With r2SCAN, we obtain for Rb$_{4}$BaPu$_{3}$O$_{12}$ [Im$\bar{3}$m] a volume of 17.1 Å³ per atom.
Calculations on Ca5Sn2 [Cccm] with r2SCAN yield a volume of 32.5 Å³ per atom.
Calculations on Mn$_{5}$Ir [C2/m] with r2SCAN yield a volume of 14.2 Å³ per atom.
Calculations on Fe$_{3}$Co$_{2}$Ga$_{3}$ [R3m] with r2SCAN yield a volume of 12.1 Å³ per atom.
With r2SCAN, we obtain for Ca2EuCu2O4Cl2 [I4/mmm] a volume of 14.8 Å³ per atom.
With r2SCAN, we obtain for Ca$_{2}$PdPt$_{3}$Si$_{4}$ [P$\bar{4}$m2] a volume of 17.4 Å³ per atom.
With r2SCAN, we obtain for Rb$_{3}$NaZn$_{2}$F$_{8}$ [P$\bar{3}$m1] a volume of 17.3 Å³ per atom.
Calculations on MnCo$_{2}$ [C2/m] with r2SCAN yield a volume of 11.8 Å³ per atom.